monoclinic BiAsTe3 in P2_1/m, monoclinic / r²SCAN's bands fitted to HSE06's (with spin-orbit coupling) / E_g of the adopted band structure in HSE06 with spin-orbit interaction: 0.40 eV
10H-ZnS(21-30) in P6_3mc, hexagonal / r2SCAN / surface energy per unit area: 0.63 J/m2
tetragonal La2Ni3ZnSi4 in P-4m2, tetragonal / linear response in r²SCAN / electron-phonon mass enhancement parameter λ: 0.35
tetragonal ordered Mg0.75Zn0.25Te in I-42m, tetragonal, temperature: 300 / r²SCAN+rVV10 / lattice contribution to the thermal conductivity at 300 K, maximized over direction (Boltzmann equation, r2SCAN functional): 11.02 W/m·K / average lattice thermal conductivity κ_L at 300 K without isotope scattering (Boltzmann transport equation, r2SCAN): 11.31 W/m·K / four-phonon scattering fraction for heat-carrying modes at 300 K from the Boltzmann transport equation with r2SCAN: 19.0 % / phonon mean-free-path at a normalised accumulated thermal conductivity of 0.5 at 300 K (Peierls–Boltzmann equation, r²SCAN): 219.5 nm / r2SCAN phonon thermal conductivity in the a direction at 300 K from Boltzmann transport theory: 11.02 W/m·K / lattice contribution to the thermal conductivity along b at 300 K (Boltzmann transport, r2SCAN meta-GGA): 11.02 W/m·K
monoclinic Fe5B2 in C2/c, monoclinic / r2SCAN / bulk modulus: 199 GPa
rhombohedral BaTi4Se8 in R-3m, rhombohedral / Meep, on r²SCAN+rVV10 / 365 nm extinction ratio as a wire-grid polarizer: 13.8 dB / transmission of the wire grid at 365 nm: 76 %
Zr2Ta2C3 in R-3m / r2SCAN / formation energy from the elements: -0.86 eV per atom
monoclinic SnNb2O6 in C2/c, monoclinic, temperature: 300 / HSE06 / highest principal lattice thermal conductivity at 300 K from the Peierls–Boltzmann equation with the HSE06 hybrid functional: 2.51 W/m·K / average lattice thermal conductivity without isotope scattering at 300 K from the Boltzmann transport equation using HSE06: 1.86 W/m·K / HSE06-BTE ratio of four-phonon to total scattering for heat-conducting modes at T = 300 K: 20.9 % / mean free path above which phonons carry half of the heat at 300 K (Boltzmann transport, HSE06): 2.5 nm / lattice thermal conductivity along the a axis at 300 K from the Boltzmann transport equation with HSE06: 1.62 W/m·K / BTE-calculated LTC along the b axis at 300 K using HSE06: 1.61 W/m·K
HgCd3Te4 in I-42m / a fit to the RPA's screening (on r²SCAN's bands) / screening parameter: 1.12 Å⁻¹
monoclinic SrSn3Se4 in Pm, monoclinic / HSE06 / theoretical direct gap E_g^dir: 1.02 eV
MnFeGa2 in I4/mmm / r2SCAN / formation energy from the elements: -0.17 eV per atom
rhombohedral ZnIn4P4S(11-23) in R3m, rhombohedral / r2SCAN (remark: may be polar) / surface energy per unit area: 0.81 J/m2
tetragonal BaTe3 in P-42_1m, tetragonal / HSE06 / formation energy from the elements: -1.03 eV per atom
trigonal Tm6MnGe2S14 in P3, trigonal / r2SCAN (remark: without scattering by spins) / r2SCAN phonon thermal conductivity in the a direction at 300 K from Boltzmann transport theory: 1.45 W/m·K / lattice contribution to the thermal conductivity along b at 300 K (Boltzmann transport, r2SCAN meta-GGA): 1.45 W/m·K / c-axis lattice thermal conductivity at 300 K from the Boltzmann transport equation with r2SCAN: 1.92 W/m·K / average lattice thermal conductivity κ_L at 300 K without isotope scattering (Boltzmann transport equation, r2SCAN): 1.61 W/m·K / lattice contribution to the thermal conductivity at 300 K, maximized over direction (Boltzmann equation, r2SCAN functional): 1.92 W/m·K
olivine-type Mg2SiSe4 / Boltzmann equation in r²SCAN / proportion of κ_L due to wave-like phonon tunnelling at 300 K (Boltzmann equation, r2SCAN): 8.29 % / maximum-to-minimum directional phonon thermal conductivity ratio at 300 K from the r²SCAN functional: 2.02 / κ_lat along the lowest-conductivity axis (T = 300 K, r²SCAN): 1.96 W/m·K / mean phonon Γ/ω (r2SCAN, 300 K): 2.1 % / orientation-averaged phonon thermal conductivity at 300 K from r²SCAN Boltzmann transport calculations: 2.82 W/m·K
orthorhombic MnSn2O6 in Pbcn, orthorhombic / r2SCAN / formation energy from the elements: -1.87 eV per atom
Hf4AlP in P4/mcc, spin-orbit: if heavy / the bands' velocities (r²SCAN, with PBEsol's spin-orbit correction) / bare plasma frequency from the r2SCAN functional, after any correction for spin-orbit effects: 3.18 eV
hexagonal LiRu6P4(20-21) in P-6m2, hexagonal / r2SCAN / surface energy per unit area: 1.84 J/m2
monoclinic ordered AgGaSe1.5S0.5 in C2, monoclinic / strained cells' levels (r²SCAN, without spin-orbit coupling) / deformation potential Ξ of the conduction band: 5.9 eV
Hg3Ti2O7 in Cmc21 / HSE06 / theoretical direct gap E_g^dir: 2.15 eV / theoretical E_g (with SOC): 2.12 eV
rhombohedral Y4HgTe3 in R-3m, rhombohedral / r²SCAN+rVV10 / average volume per atom: 28.7 Å³ per atom
tetragonal BaSe3 in P-42_1m, tetragonal / DD-RSH-CAM with spin-orbit coupling / theoretical lowest direct band-to-band transition energy minus band gap in DD-RSH-CAM: 0.07 eV
hexagonal Ta5Al3B(21-30) in P6_3/mcm, hexagonal / r2SCAN / surface energy per unit area: 2.57 J/m2
hexagonal Ta2CrB6(10-13) in P6/mmm, hexagonal / r2SCAN / surface energy per unit area: 2.03 J/m2
zircon GdVO4(100) / r²SCAN+U / surface energy per unit area: 0.62 J/m2
tetragonal ZrVO4 in I4_1/a, tetragonal / r2SCAN / theoretical energy gap: 0.20 eV
ZrGeO4 in I41/a / HSE06, on the structure from r²SCAN, of the electrons alone, at long wavelengths / optical birefringence from the HSE06 hybrid functional: 0.054 / n_HSE06: 2.071
tetragonal TiNbCu in P4/nmm, tetragonal / r2SCAN / ⟨ε_2^inter⟩ (λ = 800–2500 nm): 38.2 / volume-normalized absorption cross-section of a small spherical particle in water, averaged over λ = 700–1350 nm: 3.8 μm² per μm³ / volume-normalized absorption cross-section of a small spherical particle in water, averaged over λ = 400–700 nm: 12.7 μm² per μm³
BiAuSe in Pca21 / r²SCAN+D4 / average volume per atom: 27.3 Å³ per atom
tetragonal Sr2TaNb4O9 in P4/mmm, tetragonal / r2SCAN / theoretical energy gap: 0.00 eV
tetragonal Ca2FeO3Cl in P4/nmm, tetragonal / r²SCAN, with HSE06's ε∞ / static dielectric constant κ: 54.5
trigonal Hf2(CN2)N2 in P-3m1, trigonal / r2SCAN / ρ: 8.21 g/cc / decomposition energy ΔE_d (compound minus competing phases): -41 meV atom⁻¹ / cohesive energy per atom: 6.94 eV per atom